First-principles data

CuBaSbTe$_{3}$ (space group Pmn2$_{1}$); r2SCAN with independent particles and HSE06's gap; theoretical maximum solar cell efficiency for a film 50 nm thick 11.1 %